compound  symmetry  system  functional  remark  result
reaction AlH(acac)* → Al(acac)* + H* on Al-terminated RuAl(100)  -  acac: acetylacetonate  rev-vdW-DF2  this method missed its lab check  reaction barrier measured from the adsorbed reactant 1.20 eV
free-standing (010) slab of monoclinic (P21/c) ZrO2 with 6 cation layers  -  HF coverage of 2 per 27 Å² on each side  one-shot HSE06 on r2SCAN+rVV10 orbitals and geometries  not checked against measurements  E_surf (mean of both faces, relative to the crystal and free HF at 0 K) -0.82 J m⁻²; relative energy ΔE taking the bulk m-phase (P21/c) and isolated HF at 0 K as zero -228.9 meV per cation; E_ads per HF on the clean slab (negative if exothermic) -1.770 eV
gaseous tris(dimethylamido)aluminium (Al(NMe2)3)  -  Al atom (bonded to 3 N), isolated molecule  PBEsol ΔSCF on r2SCAN+rVV10 geometries  its lab check passed, but lacked some of these elements; its calibration, in a metal, may not carry over  aluminum 2p3/2 ionisation energy referred to the vacuum level and calibrated against one measured line 78.56 eV
a stack of amorphous HfO2 between W(110) electrodes  -  interface 2  HSE06 hybrid DFT  one small model of the interface; this method failed its lab check on electron barriers  hole barrier Φ_h (E_F to oxide VBM) 4.07 eV
monoclinic HfO2  P21/c  Si on Hf's site next to interstitial N, charge +1, C1 symmetry, local vibrational mode: the 2nd highest of 4, mainly a stretch of O-Si  r2SCAN meta-GGA  its lab check passed, but had no case like this  ²⁸Si→³⁰Si isotope shift of the harmonic frequency for the defect's Si atom -11.5 cm^-1; Δω_harm (¹⁶O → ¹⁸O at an O site 1.62 Å from the defect Si) -23.5 cm^-1
OH/H-terminated Si0.5Ge0.5(100) (OH on Si and H on Ge in each dimer, alternating sides of the row)  -  etch step (*Ge)(*GeH)(*Si)Si(OH) + HCl(g) → (*Ge)(*GeH)(*Si)SiCl + H2O(g) (HCl replacing OH), 1.22 nm² surface cell, reaction at Si breaking its 1.66 Å bond, initial-state bond distances 1.66 Å (O), 2.36 Å (Si), 2.40 Å (Ge) and 2.47 Å (Ge)  r2SCAN+rVV10  one random arrangement of the alloy  zero-point vibrational energy (ZPVE) correction to the barrier height from the adsorbed state 0.07 eV; ΔZPE (separated reactants → TS) 0.14 eV; vibrational zero-point correction to ΔE_ads of the unreacted molecule 0.06 eV; ΔZPE of reaction (isolated reactants to isolated products) 0.06 eV
methylated a-SiO2 (SiOCH model) with 2.8 Si-CH3 and 1.4 OH per nm²  -  reaction OH* + FC6H4NH2 → C6H5FN* + H2O, in-plane cell area 1.45 nm², pressure of the gas 10 Pa  transition-state theory on r2SCAN+rVV10  not checked against measurements; one patch of a glass that a learned potential made; the slab may have a lower form; with estimated vibrations  Arrhenius activation energy for desorption of the gaseous product at 250 °C 0.39 eV; log10(ν_des / s⁻¹) of the gaseous product at 250 °C 16.4; decadic logarithm of the rate constant for release of the gaseous product from the surface in s⁻¹ at 250 °C 12.6
Si(001)-(2×1) surface terminated with hydrogen except at the reaction site  -  band of the rock of SiH2 bonded to two Si (one mode per cell) at the reacting site before the step Cl* + H* → HCl(g) (with both atoms from the first of two neighbouring top atoms that aren't dimerised (SiH-Cl and SiH-H); each site atom also has an outer H), cell area 2.4 nm²  rev-vdW-DF2  less sure, as it couples to atoms that were held  ω_harm 372 cm^-1
cleavage of the Si–Si bond in the Si cluster model SiH(SiH3)2-SiH3 by HCl in water  -  3 additional explicit water molecules, 1 M preassociated etchant, direct pathway without adduct formation  ωB97M-V/C-PCM//B3LYP-D4  this method missed its lab check  free energy of the pre-reaction complex with respect to the isolated reactants at 25 °C 35.4 kJ mol⁻¹; Gibbs energy of the transition state relative to the separated reactants (Si-Cl forms, Si-Si breaks and H transfer, 25 °C) 147.6 kJ/mol; G(product complex) − G(separated reactants) at 25 °C -26.9 kJ mol⁻¹
boron nitride  F-43m, cubic  chlorine incorporated on the nitrogen sublattice (Cl_{N})  r2SCAN meta-GGA  -  nearest-neighbour Cl–B distance, charge state -1 1.78 Å; displacement of Cl from the lattice site in charge state -1 0.02 Å; nearest-neighbour Cl–B distance, charge state -2 1.76 Å; displacement of Cl from the lattice site in charge state -2 0.01 Å
Ru(0001)-p(2×2)-O (θ = 1/4, hcp sites)  -  surface Ru atom (bonded to 9 Ru, and to Cl of the adsorbate; 1.2 Å below the adsorbate-free surface's top heavy atom; one of 2 alike) beside reacted PCl3 (split into ClP (on O and Ru) and 2 × Cl (on Ru)), surface concentration Γ = 0.99 nm⁻²  r2SCAN ΔSCF on r2SCAN+rVV10 geometries  its lab check passed, but had no case like this; other products may be lower  binding energy E_b of the ruthenium 3d5/2 level with respect to the Fermi energy after calibration to one experimental line 279.54 eV; XPS chemical shift of Ru 3d5/2 from the substrate component -0.45 eV; Ru 3d5/2 BE shift from the substrate line (initial-state part only) -0.39 eV; final-state component of the Ru 3d5/2 CLS (referenced to the substrate line) -0.06 eV
gaseous BHEt2⁺  -  doublet, cation of: diethylborane  ωB97X-D3(BJ)  -  lowest Hirshfeld spin population on one ethyl ligand 0.32; highest Hirshfeld spin population on one ethyl ligand 0.48